Compound & Symmetry & System & Method & Result \\
\hline
Ru4IrNiAl6 & P4mm & - & r2SCAN+SOC & density of states within about 0.4 eV of the Fermi energy 0.506 states/eV per atom \\
HfMn & Fd-3m & Ta_Hf center, substitution level 1/12 & DFT (PBEsol) & density of states within about 0.4 eV of the Fermi energy 1.218 states/eV per atom; spin polarization ratio near the Fermi energy -0.07 %; total spin magnetic moment of the cell 0.132 μ_B \\
Hf2FeSi2 & C2/m & As_Si center (next to 1 Fe, 7 Hf and 1 Si), substitution level 1/12 & DFT (PBEsol) & density of states within about 0.4 eV of the Fermi energy 0.567 states/eV per atom \\
MgCuSnS4 & Imma & Bi_Mg center, substitution level 1/4 & HSE06 hybrid DFT & density of states within about 0.4 eV of the Fermi energy 0.366 states/eV per atom \\
TiNb2TaC4 & P4/mmm & - & DFT-LDA & density of states within about 0.4 eV of the Fermi energy 0.336 states/eV per atom \\
Pd7Au & Fm-3m & - & r2SCAN+rVV10 & density of states within about 0.4 eV of the Fermi energy 1.465 states/eV per atom \\
SrCaMg & P-1 & - & vdW-DF-cx & density of states within about 0.4 eV of the Fermi energy 1.048 states/eV per atom \\
Hf4C2SbAs & P-6m2 & - & BEEF-vdW & density of states within about 0.4 eV of the Fermi energy 0.427 states/eV per atom \\
MnFe2Co4Pd2 & P3m1 & Ga_Co center (next to 9 Co and 3 Pd), with 25% gallium & HSE06 hybrid DFT & density of states within about 0.4 eV of the Fermi energy 0.328 states/eV per atom; spin polarization ratio near the Fermi energy -30.66 %; total spin magnetic moment of the cell 16.18 μ_B; highest spin magnetic moment among all atomic sites 3.698 μ_B \\
ZrWMo2S8 & P-6m2 & neutral V_S center (site 2 of 4), supercell size: 36 atoms & HISS+SOC & density of states within about 0.4 eV of the Fermi energy 0.100 states/eV per atom \\
Y6AuSe5 & C2/m & - & LDA+SOC & density of states within about 0.4 eV of the Fermi energy 0.409 states/eV per atom \\
Ti2Hf2MoC5 & R-3m & neutral B_i center, supercell size: 40 atoms & optB88-vdW & density of states within about 0.4 eV of the Fermi energy 0.281 states/eV per atom \\